Computed values

r2SCAN+SOC run on PtPdCu2 (space group Fm-3m), (110) face, 8.4 Å thick finished: WF = 5.18 eV
r2SCAN+D3(BJ)-ATM run on PdAsO4 (space group I41md), (110) surface, 4.6 Å film finished: surface energy γ = 0.70 J/m2